compound	symmetry	case	theory	energy barrier for three-dimensional migration [eV]
GaAs	F-43m	B migration by the interstitial mechanism, zinc-blende, charge -1	HSE06	0.97